Computed values

According to rev-vdW-DF2, the reaction Al(CH3)2ClI* → Al(CH3)2Cl* + I* on Al-terminated θ-CuAl2(001) (remark: this method puts whole depositions too far uphill) has an energy of reaction with all species adsorbed separately of -0.13 eV.